Computed values

orthorhombic InGaP<sub>2</sub>(100) slab [Pmn2<sub>1</sub>], 8.0 Å thick film; GGA-PBEsol; electron affinity (EA): 4.04 eV
vacancy-ordered double perovskite cesium tellurium iodide(111) slab, 13.4 Å thick film; r²SCAN; electron affinity (EA): 4.21 eV
trigonal AlGaN<sub>2</sub>(11-20) slab [P3m1], 7.9 Å thick film; GGA-PBE; electron affinity (EA): 3.49 eV
In3Ga3Se4Te2, sheet; r2SCAN+rVV10 (remark: doubtful); electron affinity (EA): 3.94 eV